compound & space group & case & functional & remark & result \\
\hline
Nb1 S2 Se6 W3 & Imm2, no. 44 & neutral selenium-site vacancy (site 1 of 3), 24-atom simulation cell & DFT (LDA) & - & density of states within about 0.4 eV of the Fermi energy 0.215 states/eV per atom \\
Mo1 Nb2 Si8 W1 & Cmm2, no. 35 & neutral antisite tungsten on the silicon sublattice (next to 1 Mo, 4 Nb and 5 Si), 36-atom simulation cell & DFT-r2SCAN & - & density of states within about 0.4 eV of the Fermi energy 0.267 states/eV per atom \\
AgCu4F8 & C2/m & neutral Ag-on-Cu antisite (site 1 of 2), 26-atom cell & DFT-r2SCAN & doubtful: the average over energy may be far from the value at the Fermi level itself, and can even change the other way & density of states within about 0.4 eV of the Fermi energy 0.319 states/eV per atom; spin polarization around the Fermi energy -86.76 % \\
Sr2MnFeO6 & P4/mmm & neutral Mn-on-Fe antisite, 40-atom cell & DFT-r2SCAN & doubtful & density of states within about 0.4 eV of the Fermi energy 0.165 states/eV per atom \\
Ni4 Pd1 V1 & F-43m, no. 216 & gold replacing palladium, 1-in-4 replacement & DFT-r2SCAN & - & density of states within about 0.4 eV of the Fermi energy 0.948 states/eV per atom \\
Hf4Zr3CN6 & Cm & - & DFT-HSE06 & - & density of states within about 0.4 eV of the Fermi energy 0.260 states/eV per atom \\
WTe2 & Pnma & - & r2SCAN+SOC & - & density of states within about 0.4 eV of the Fermi energy 0.227 states/eV per atom \\
Rh2AgSe4 & I41/amd & - & DFT-r2SCAN & - & density of states within about 0.4 eV of the Fermi energy 0.499 states/eV per atom \\